Relaxed structures from a DFT study of a regular As-As bond near the interface of Al2O3 on As-terminated GaAs(001)

They can include metastable forms and reference structures, such as a clean host or a free molecule. Learned potentials proposed many of the starting structures, and made any amorphous part.

A reaction's end (Al56As56Ga48H6O79), relaxed in HSE06:
245
Lattice="11.3358 0 0 0 11.3358 0 -0.0883 -0.3394 31.3893" pbc="T T T"
H 8.788 2.68 0.036
As 9.891 3.728 0.111
As 0.959 0.37 0.29
As 1.17 6.515 0.289
As 7.565 7.348 0.262
As 6.757 0.574 0.479
As 4.623 4.477 0.524
As 10.373 10.071 0.549
H 0.137 5.504 0.73
As 4.975 10.176 0.697
Ga 8.555 5.43 1.52
Ga 11.316 2.447 1.66
Ga 5.715 2.556 1.767
Ga 2.827 5.406 1.779
Ga 0.109 8.149 1.775
Ga 2.852 10.994 1.846
Ga 5.952 8.213 1.884
Ga 8.537 11.053 1.993
As 1.434 3.876 3.112
As 7.197 4.001 3.084
As 9.938 6.762 3.132
As 4.219 1.198 3.211
As 4.294 6.871 3.158
As 9.978 1.179 3.273
As 1.516 9.528 3.253
As 7.224 9.592 3.416
Ga 0.033 5.335 4.537
Ga 5.71 5.386 4.52
Ga 8.552 2.635 4.631
Ga 0.072 11.016 4.615
Ga 5.69 11.084 4.622
Ga 2.823 2.568 4.653
Ga 8.615 8.117 4.719
Ga 2.949 8.19 4.7
As 7.13 1.165 6.013
As 4.298 3.987 5.997
As 1.467 6.734 6.001
As 7.108 6.737 6.048
As 1.454 1.104 6.057
As 9.979 3.99 6.058
As 10.01 9.604 6.058
As 4.307 9.666 6.076
Ga 5.698 2.562 7.432
Ga 0.079 8.167 7.447
Ga 8.543 11.041 7.432
Ga 0.03 2.522 7.464
Ga 2.877 5.36 7.46
Ga 8.531 5.359 7.486
Ga 5.717 8.207 7.457
Ga 2.872 11.047 7.501
As 4.301 1.148 8.875
As 9.944 1.11 8.878
As 1.453 3.935 8.875
As 7.106 3.943 8.883
As 4.283 6.799 8.871
As 9.962 6.79 8.865
As 1.458 9.588 8.879
As 7.134 9.623 8.866
Ga 2.87 2.533 10.312
Ga 8.515 2.522 10.303
Ga 0.014 5.349 10.284
Ga 5.701 5.387 10.291
Ga 2.864 8.191 10.317
Ga 8.542 8.194 10.292
Ga 0.013 10.986 10.284
Ga 5.72 11.06 10.285
As 1.438 1.069 11.671
As 7.137 1.103 11.746
As 4.283 3.986 11.706
As 9.888 3.983 11.708
As 1.433 6.744 11.71
As 7.136 6.775 11.724
As 4.285 9.648 11.683
As 9.918 9.598 11.735
Ga 11.289 2.476 13.009
Ga 5.734 2.597 13.102
Ga -0.033 8.114 13.112
Ga 5.727 8.253 13.069
Ga 2.87 11.035 13.14
Ga 2.841 5.348 13.166
Ga 8.49 5.361 13.243
Ga 8.53 11.009 13.217
As 1.387 3.803 14.431
As 9.986 1.122 14.546
As 4.296 1.218 14.476
As 4.33 6.851 14.488
As 1.412 9.526 14.462
As 7.068 9.574 14.617
As 7.076 3.917 14.682
As 9.943 6.762 14.672
Ga 5.686 -0.173 15.911
Ga 11.25 5.06 15.915
Ga 2.862 8.202 15.91
Ga 0.137 11.004 15.914
Ga 2.827 2.521 15.974
Ga 5.522 5.342 16.006
Ga 8.558 2.447 16.094
Ga 8.568 8.258 16.127
As 1.966 6.081 16.983
As 3.703 10.244 17.148
As 9.567 10.212 17.146
As 1.883 0.646 17.39
As 3.732 4.37 17.412
As 10.146 3.609 17.516
As 7.074 6.711 17.483
As 7.044 1.055 17.559
H 5.949 2.145 17.719
H 1.522 6.351 18.4
Al 8.678 5.2 18.592
Al 9.994 9.857 19.421
Al 4.2 10.297 19.503
O 9.714 6.097 19.695
Al 6.344 7.423 19.677
O 10.843 8.34 19.943
O 5.029 8.768 19.996
O 5.279 0.311 20.119
O 8.36 10.136 20.123
O 8.151 4.325 20.159
O 2.173 7.481 20.237
O 2.532 10.307 20.197
Al 7.229 0.131 20.302
O 2.692 1.961 20.341
O 5.044 6.292 20.309
Al 1.137 9.064 20.4
O 0.025 10.649 20.439
Al 1.446 0.557 20.493
O 5.43 3.256 20.487
O 8.212 1.599 20.589
Al 4.406 1.798 20.648
O 0.226 1.945 20.651
O 0.321 4.615 20.668
Al 3.894 7.585 20.669
Al 7.203 3.07 20.845
O 2.797 4.651 20.786
Al 1.524 5.888 20.813
O 7.692 7.74 20.768
Al 9.853 4.746 20.928
Al 9.546 7.414 20.901
Al 1.5 3.252 20.991
Al 4.553 4.766 21.102
Al 9.946 1.639 21.311
Al 7.824 9.216 21.848
O 9.643 3.25 22.075
O 9.554 8.881 22.138
O 7.167 10.9 22.138
O 9.708 6.056 22.159
O 1.009 9.03 22.172
O 1.723 0.611 22.359
O 4.372 1.636 22.417
O 3.725 7.773 22.398
Al 10.88 10.095 22.394
O 10.077 0.367 22.511
O 1.331 6.35 22.531
O 6.96 2.851 22.627
O 4.804 4.965 22.767
O 1.474 3.426 22.941
Al 2.05 7.913 23.012
O 4.124 10.243 23.035
Al 3.329 0.35 23.106
O 6.649 8.514 23.174
Al 4.907 8.794 23.277
Al 8.542 3.018 23.432
Al 5.547 2.269 23.536
Al 1.334 1.794 23.669
Al 1.316 5.051 23.73
Al 7.519 0.122 23.786
Al 9.52 5.923 23.874
O 8.583 1.499 24.245
O 11.169 10.294 24.193
O 8.481 4.496 24.335
Al 10.022 0.372 24.544
O 6.017 0.788 24.469
Al 4.602 5.094 24.481
O 8.718 7.357 24.455
O 2.703 1.066 24.599
O 11.222 1.79 24.609
O 11.078 5.365 24.637
O 2.753 5.581 24.63
O 8.648 10.354 24.588
O 2.035 8.467 24.67
O 5.011 3.343 24.756
Al 6.701 7.661 24.827
O 4.899 8.25 24.952
O 6.257 5.939 25.058
Al 9.09 8.828 25.36
Al 0.735 9.47 25.399
Al 7.509 4.904 25.784
Al 3.437 8.981 25.835
Al 5.578 0.285 26.15
O 4.185 10.573 26.122
O 7.543 8.482 26.273
O 10.689 8.679 26.292
Al 2.766 0.527 26.382
Al 11.228 1.972 26.401
Al 2.744 5.925 26.419
O 1.839 10.285 26.417
O 10.254 0.47 26.484
Al 4.877 3.313 26.512
O 4.129 4.873 26.495
Al 10.793 5.117 26.452
O 8.969 5.616 26.591
O 1.626 2.012 26.708
O 6.637 3.733 26.838
O 4.49 1.591 26.854
O 10.515 3.47 26.936
O 6.989 0.018 27.033
O 1.112 5.552 26.952
O 3.159 7.601 26.955
Al 7.67 8.365 28.002
Al 11.052 8.612 28.115
Al 10.264 0.244 28.253
Al 8.799 5.621 28.367
O 2.551 0.674 28.538
Al 1.744 2.38 28.463
O 7.4 6.689 28.486
O 11.115 1.739 28.638
Al 6.814 3.507 28.632
O 10.509 5.501 28.637
O 9.35 8.565 28.642
O 0.127 10.27 28.633
O 3.501 3.003 28.7
O 1.006 7.567 28.678
Al 2.947 7.644 28.744
Al 6.894 0.123 28.765
Al 4.371 1.351 28.867
Al 10.496 3.504 28.905
O 8.483 3.962 28.869
Al 1.005 5.687 28.871
O 5.096 -0.298 28.952
O 6.2 1.92 28.986
O 2.865 5.83 29.022
O 8.774 -0.05 29.149
O 0.964 3.848 29.118
O 5.646 4.803 29.157
O 7.029 9.451 29.246
O 4.815 7.692 29.291
O 2.948 9.347 29.353
Al 1.742 10.651 29.363
Al 3.904 4.472 29.599
Al 6.074 6.469 29.722
Al 4.799 9.467 29.698
Al 8.713 9.677 30.018
O 3.815 1.329 30.692
H 4.281 0.679 31.248
H 3.875 2.218 31.169

A reaction's end (Al56As56Ga48H6O79), relaxed in HSE06:
245
Lattice="11.3358 0 0 0 11.3358 0 -0.0883 -0.3394 31.3893" pbc="T T T"
As 9.902 3.735 0.117
As 3.727 3.547 0.242
H 5.421 10.709 0.249
As 1.134 6.494 0.307
As 7.47 7.362 0.343
As 0.924 0.316 0.404
As 7.097 0.873 0.483
As 10.347 10.03 0.551
H 0.088 5.463 0.686
As 3.786 8.927 0.783
H 6.197 11.232 1.239
Ga 8.459 5.378 1.524
Ga 5.553 2.573 1.608
Ga 11.295 2.397 1.678
Ga 2.769 5.238 1.711
Ga 0.011 8.066 1.81
Ga 5.743 8.07 1.936
Ga 2.663 10.736 2.001
Ga 8.622 11.062 2.04
As 7.048 3.933 3.041
As 4.177 1.038 3.096
As 1.358 3.818 3.15
As 9.831 6.677 3.146
As 4.21 6.612 3.213
As 7.112 9.576 3.308
As 9.988 1.16 3.361
As 1.274 9.409 3.426
Ga 2.776 2.414 4.58
Ga 8.417 2.556 4.601
Ga 5.635 5.226 4.609
Ga 11.264 5.246 4.565
Ga 5.605 11.007 4.602
Ga 2.823 8.019 4.696
Ga 8.465 8.077 4.659
Ga 11.273 10.947 4.766
As 7.03 1.081 6.02
As 4.196 3.827 6.022
As 1.354 6.622 6.049
As 4.216 9.546 6.03
As 1.406 1.033 6.087
As 9.852 3.904 6.057
As 7.021 6.673 6.051
As 9.841 9.509 6.104
Ga 5.616 2.46 7.465
Ga 11.281 2.454 7.458
Ga 2.79 5.244 7.471
Ga 8.448 5.301 7.492
Ga 5.623 8.132 7.455
Ga 11.305 8.09 7.461
Ga 2.814 10.943 7.494
Ga 8.423 10.97 7.468
As 4.225 1.045 8.898
As 9.864 1.04 8.882
As 1.36 3.852 8.899
As 7.025 3.875 8.889
As 4.198 6.713 8.867
As 9.875 6.716 8.893
As 1.374 9.513 8.877
As 7.026 9.547 8.895
Ga 2.795 2.451 10.318
Ga 8.447 2.465 10.306
Ga 5.628 5.322 10.295
Ga 11.277 5.285 10.304
Ga 2.786 8.117 10.313
Ga 8.46 8.133 10.308
Ga 11.279 10.925 10.286
Ga 5.642 10.986 10.323
As 1.368 1.002 11.689
As 4.212 3.92 11.708
As 9.816 3.922 11.725
As 1.365 6.684 11.725
As 7.059 6.712 11.739
As 9.85 9.543 11.743
As 4.204 9.573 11.703
As 7.072 1.049 11.759
Ga 11.233 2.429 13.018
Ga 5.675 2.551 13.11
Ga 11.242 8.068 13.12
Ga 5.662 8.197 13.085
Ga 2.787 5.294 13.171
Ga 2.809 10.978 13.157
Ga 8.477 10.968 13.225
Ga 8.427 5.312 13.255
As 1.338 3.756 14.442
As 4.242 1.172 14.487
As 4.271 6.797 14.509
As 1.356 9.474 14.481
As 9.935 1.083 14.559
As 7.016 9.529 14.621
As 7.017 3.873 14.7
As 9.885 6.718 14.679
Ga 11.21 5.027 15.915
Ga 2.813 8.162 15.931
Ga 0.088 10.964 15.919
Ga 5.644 11.122 15.915
Ga 2.781 2.483 15.987
Ga 5.473 5.302 16.031
Ga 8.522 2.426 16.103
Ga 8.519 8.222 16.131
As 1.919 6.042 17.013
As 9.521 10.177 17.145
As 3.67 10.205 17.156
As 1.84 0.605 17.4
As 3.683 4.331 17.436
As 10.107 3.598 17.526
As 7.026 6.698 17.506
As 7.019 1.021 17.559
H 5.922 2.108 17.73
H 1.45 6.288 18.433
Al 8.689 5.243 18.585
Al 10.025 9.886 19.411
Al 4.226 10.303 19.498
O 9.726 6.16 19.678
Al 6.381 7.436 19.72
O 10.89 8.378 19.949
O 5.056 8.775 20.011
O 5.289 0.332 20.089
O 8.4 10.183 20.122
O 8.179 4.388 20.154
O 2.227 7.54 20.229
O 2.563 10.352 20.182
Al 7.262 0.179 20.266
O 2.718 2.031 20.262
Al 1.473 0.612 20.411
O 5.473 3.292 20.414
O 5.11 6.305 20.446
Al 1.177 9.121 20.392
O 0.052 10.698 20.408
O 8.251 1.652 20.558
Al 4.434 1.841 20.567
O 0.254 2.005 20.605
O 0.35 4.679 20.612
Al 3.931 7.603 20.704
Al 7.241 3.116 20.808
O 2.834 4.725 20.797
Al 1.544 5.956 20.772
O 7.732 7.798 20.783
Al 1.524 3.311 20.93
Al 9.882 4.809 20.91
Al 9.579 7.471 20.901
Al 4.583 4.741 21.12
Al 9.979 1.709 21.283
Al 7.864 9.296 21.846
O 9.692 3.321 22.055
O 9.593 8.95 22.134
O 7.198 10.978 22.107
O 9.735 6.111 22.156
O 1.049 9.101 22.165
O 1.775 0.67 22.282
O 4.403 1.756 22.338
O 3.762 7.779 22.437
Al 10.919 10.164 22.379
O 10.147 0.452 22.495
O 1.325 6.42 22.488
O 7.008 2.969 22.583
O 4.841 4.584 22.835
O 1.472 3.494 22.873
Al 3.408 0.454 23.017
Al 2.066 7.965 23.008
O 4.127 10.299 22.971
O 6.676 8.587 23.162
Al 4.934 8.871 23.269
Al 5.451 2.667 23.435
Al 8.567 3.125 23.403
Al 1.347 1.853 23.558
Al 7.508 0.289 23.735
Al 1.311 5.11 23.673
Al 9.54 6.005 23.878
O 8.641 1.61 24.211
O 11.17 10.353 24.191
O 8.497 4.58 24.346
O 6.015 1.002 24.36
Al 10.041 0.462 24.518
O 2.753 1.213 24.484
O 8.772 7.459 24.458
O -0.029 1.845 24.6
Al 4.608 5.127 24.563
O 11.103 5.426 24.623
O 2.755 5.654 24.558
O 8.643 10.481 24.556
O 2.045 8.526 24.661
Al 6.736 7.752 24.818
O 4.998 3.406 24.936
O 4.925 8.323 24.942
O 6.292 6.018 24.994
Al 9.131 8.961 25.333
Al 0.772 9.563 25.396
Al 7.506 4.981 25.803
Al 3.469 9.096 25.801
Al 5.637 0.462 26.016
O 4.281 10.676 25.979
Al 2.882 0.621 26.166
Al 2.726 6.106 26.337
O 7.586 8.588 26.261
O 10.727 8.814 26.317
O 1.94 10.413 26.328
Al -0.008 2.032 26.376
O 4.15 5.122 26.446
Al 10.838 5.19 26.445
O 10.313 0.573 26.493
O 9.009 5.667 26.595
Al 4.746 3.481 26.705
O 4.465 1.625 26.81
O 1.712 1.924 26.809
O 7.035 0.231 26.939
O 10.642 3.533 26.944
O 6.576 3.945 26.943
O 1.137 5.691 26.946
O 3.137 7.744 26.93
Al 7.738 8.472 27.988
Al 11.104 8.764 28.148
Al 10.342 0.366 28.261
O 3.757 3.254 28.392
Al 8.853 5.7 28.372
Al 1.748 2.434 28.545
O 7.479 6.801 28.5
O 0.234 10.422 28.643
Al 6.963 0.326 28.662
Al 4.452 1.522 28.725
O 11.193 1.843 28.709
Al 6.824 3.687 28.704
O 10.563 5.565 28.656
O 1.034 7.688 28.713
Al 2.978 7.775 28.732
O 9.389 8.744 28.657
O 5.177 -0.089 28.879
Al 10.577 3.609 28.945
O 8.517 4.062 28.893
Al 1.061 5.812 28.896
O 6.237 2.073 28.984
O 8.806 0.106 29.095
O 2.68 0.983 29.059
O 1.073 3.961 29.109
O 2.914 5.971 29.074
O 4.896 7.845 29.125
O 3.024 9.537 29.137
O 7.029 9.588 29.177
O 5.673 4.949 29.361
Al 4.887 9.618 29.415
Al 1.82 10.797 29.5
Al 3.919 4.569 29.628
Al 6.117 6.649 29.709
Al 8.694 9.871 30.012
O 4.67 9.86 31.13
H 8.741 2.338 31.293
